First-principles data

With ωB97X-D3(BJ), we obtain for gaseous CoOCl2 (name: dichlorooxocobalt) a Hirshfeld charge on the Co atom of 0.41 e, a Hirshfeld charge on the O atom of -0.14 e, a Hirshfeld charge on each Cl atom of -0.14 e, a Hirshfeld spin population on the Co atom of 1.96, a Hirshfeld spin population on the O atom of 0.79 and a Hirshfeld spin population on each Cl atom of 0.13. Calculations on gaseous CoBr(CO)3 (name: bromotricarbonylcobalt) with ωB97X-D3(BJ) (remark: a ground state's spin is unsure) yield a Hirshfeld charge on the Co atom of 0.06 e, a Hirshfeld charge on the Br atom of -0.30 e, a Hirshfeld charge on each carbonyl ligand of 0.08 e, a Hirshfeld spin population on the Co atom of 1.84, a Hirshfeld spin population on the Br atom of 0.15 and a Hirshfeld spin population on each carbonyl ligand of 0.00. With ωB97X-D3(BJ), we obtain for gaseous Co(PF3)3⁻ (singlet, anion of: tris(trifluorophosphine)cobalt) a Hirshfeld charge on the Co atom of -0.28 e and a Hirshfeld charge on each trifluorophosphine ligand of -0.24 e. With ωB97X-D3(BJ), we obtain for gaseous CoOI2 (name: diiodooxocobalt) (remark: a ground state's spin is unsure) a Hirshfeld charge on the Co atom of 0.35 e, a Hirshfeld charge on the O atom of -0.29 e, a Hirshfeld charge on each I atom of -0.03 e, a Hirshfeld spin population on the Co atom of 2.76, a Hirshfeld spin population on the O atom of 1.04 and a Hirshfeld spin population on each I atom of 0.60. With ωB97X-D3(BJ), we obtain for gaseous CoMe(CO) (name: carbonyl(methyl)cobalt) a Hirshfeld charge on the Co atom of 0.29 e, a Hirshfeld charge on the methyl ligand of -0.28 e, a Hirshfeld charge on the carbonyl ligand of -0.01 e, a Hirshfeld spin population on the Co atom of 2.08, a Hirshfeld spin population on the methyl ligand of 0.01 and a Hirshfeld spin population on the carbonyl ligand of -0.10. With ωB97X-D3(BJ), we obtain for gaseous Co(OH)2⁺ (quintet, cation of: dihydroxocobalt) a Hirshfeld charge on the Co atom of 0.96 e, a Hirshfeld charge on each hydroxo ligand of 0.02 e, a Hirshfeld spin population on the Co atom of 3.05 and a Hirshfeld spin population on each hydroxo ligand of 0.47.